Bi2 Mg6 N1 (space group Fm-3m), neutral Mg monovacancy (VMg), 36 atoms per supercell | HSE06 | density of states within about 0.4 eV of the Fermi level 0.153 states/eV per atom
ZrMnFeP2 (space group I-4m2), neutral P-on-Mn antisite, 25-atom cell | r2SCAN | density of states within about 0.4 eV of the Fermi level 0.502 states/eV per atom
Al6 Fe1 (space group Cmcm), Cd at the Al position (CdAl) (site 1 of 3), 1 in every 24 substituted | PBEsol | density of states within about 0.4 eV of the Fermi level 0.334 states/eV per atom
Fe5Al2Si (space group Fmmm), Ga substituting for Al, 1 in 8 | PBEsol | density of states within about 0.4 eV of the Fermi level 0.775 states/eV per atom | net spin moment of the cell 0.008 μB | largest spin moment on one atom 2.122 μB
Pd2CuSn (space group P4/mmm), neutral Sn vacancy, 32-atom cell | PBEsol (remark: doubtful: the average over energy may be far from the value at the Fermi level itself, and can even change the other way) | density of states within about 0.4 eV of the Fermi level 0.333 states/eV per atom
Si2 Ti1 (space group P3212), Ca at the Ti position (CaTi), 1 in every 9 substituted | r2SCAN+rVV10 | density of states within about 0.4 eV of the Fermi level 0.451 states/eV per atom
Mg14CuBi (space group P-6m2), Mn substituting for Mg (next to 12 Mg), 1 in 28 | AM05 | density of states within about 0.4 eV of the Fermi level 0.455 states/eV per atom | spin polarisation near the Fermi level -11.18 % | net spin moment of the cell 3.214 μB | largest spin moment on one atom 3.568 μB
YZnSn (space group P63/mmc), In substituting for Sn, 1 in 12 | HSE06 | density of states within about 0.4 eV of the Fermi level 0.137 states/eV per atom
La4SnAsS2 (space group P2/m), neutral H interstitial, 32-atom cell | r2SCAN+SOC | density of states within about 0.4 eV of the Fermi level 0.297 states/eV per atom
C1 Ga6 Ti10 (space group P-31m) | r2SCAN | density of states within about 0.4 eV of the Fermi level 0.841 states/eV per atom
YB6 (space group Pm-3m), Se substituting for B, 1 in 24 | PBEsol | density of states within about 0.4 eV of the Fermi level 0.147 states/eV per atom
Sr1 Zn5 (space group P6/mmm) | r2SCAN+D3(BJ) | density of states within about 0.4 eV of the Fermi level 0.355 states/eV per atom
Nb3 S4 (space group P63/m), Al at the Nb position (AlNb), 1 in every 12 substituted | LDA | density of states within about 0.4 eV of the Fermi level 0.362 states/eV per atom
Pt3SSe3Te2 (space group Cm) | MS-PBEl | density of states within about 0.4 eV of the Fermi level 0.230 states/eV per atom
Hf1 P4 V6 (space group P-6m2), neutral vanadium monovacancy (v_{V}) (11-fold site), 33 atoms per supercell | optB88-vdW (remark: doubtful: the average over energy may be far from the value at the Fermi level itself, and can even change the other way) | density of states within about 0.4 eV of the Fermi level 0.877 states/eV per atom
Mo1 Rh1 Zr2 (space group P4/mmm), Pb at the Mo position (PbMo), 1 in every 8 substituted | PBEsol | density of states within about 0.4 eV of the Fermi level 0.786 states/eV per atom
C1 Hf6 N5 (space group R-3) | PBEsol | density of states within about 0.4 eV of the Fermi level 0.231 states/eV per atom
Ag3 Au2 (space group I4/mmm), Cd at the Ag position (CdAg) (next to 8 Ag and 4 Au), 1 in every 15 substituted | SCAN+rVV10 | density of states within about 0.4 eV of the Fermi level 0.246 states/eV per atom
Co1 Ge2 Si2 W1 (space group P4/mmm), neutral W-on-Ge antisite defect (WGe), 24 atoms per supercell | PBEsol | density of states within about 0.4 eV of the Fermi level 0.390 states/eV per atom
C2 Ge2 Si3 (space group Cm), neutral Ge monovacancy (VGe) (site 3 of 4), 42 atoms per supercell | GFN1-xTB (tight binding) | density of states within about 0.4 eV of the Fermi level 0.225 states/eV per atom
Cu2NiAlTe4 (space group I-42m) | BEEF-vdW | density of states within about 0.4 eV of the Fermi level 0.746 states/eV per atom | energy of mixing from Cu3AlTe4 and Ni3AlTe4 in the I-42m structure 5.941 meV/atom
Nb4 Si3 Ta1 (space group C2/c), Ge at the Si position (GeSi) (next to 8 Nb and 2 Si), 1 in every 12 substituted | PBEsol | density of states within about 0.4 eV of the Fermi level 0.550 states/eV per atom
Ge1 In3 Sr2 Zn4 (space group C222), Ga at the Zn position (GaZn) (site 2 of 3), 1 in every 12 substituted | v2-sregTM | density of states within about 0.4 eV of the Fermi level 0.341 states/eV per atom
Ti5Sn3 (space group P63/mcm) | r2SCAN+SOC | density of states within about 0.4 eV of the Fermi level 0.830 states/eV per atom
Ba1 In1 Pt4 (space group F-43m), neutral Pt monovacancy (VPt), 24 atoms per supercell | LDA | density of states within about 0.4 eV of the Fermi level 0.440 states/eV per atom
Hf3 S7 Te1 Zr1 (space group P3m1), Y at the Zr position (YZr), 1 in every 4 substituted | r2SCAN+D3(BJ)-ATM | density of states within about 0.4 eV of the Fermi level 0.108 states/eV per atom
Mn1 O8 V3 (space group C2) | r2SCAN (remark: not the ground state) | density of states within about 0.4 eV of the Fermi level 0.225 states/eV per atom | spin polarisation near the Fermi level 69.21 % | largest spin moment on one atom 3.988 μB
Al2 Ba1 Mg1 Si1 (space group Imm2), neutral Ba monovacancy (VBa), 25 atoms per supercell | r2SCAN | density of states within about 0.4 eV of the Fermi level 0.272 states/eV per atom
Au1 Ga3 Ni4 (space group P4/mmm), neutral Ni monovacancy (VNi), 32 atoms per supercell | HSE06 | density of states within about 0.4 eV of the Fermi level 0.348 states/eV per atom
Ba1 Sr2 Zn1 (space group C2/m), Cd at the Zn position (CdZn), 1 in every 8 substituted | HSEsol | density of states within about 0.4 eV of the Fermi level 0.840 states/eV per atom
As1 Bi2 La4 N2 (space group C2/m), In at the Bi position (InBi), 1 in every 6 substituted | HISS | density of states within about 0.4 eV of the Fermi level 0.151 states/eV per atom
C2 V3 (space group R-3c), neutral interstitial H (H_{i}), 40 atoms per supercell | rVV10 | density of states within about 0.4 eV of the Fermi level 0.572 states/eV per atom